Calculations on interstitial Cr in galena (PbS) in Fm-3m (in the growth that favours it most, with chemical potentials relative to the elements of -0.69 eV for Cr) with r2SCAN+rVV10 with HSE06 band edges (remark: a lower state may be missing; the defect may not keep this charge in a larger cell; not checked against measurements) yield an E_f(q = +4, EF = E_VBM) of 1.36 eV.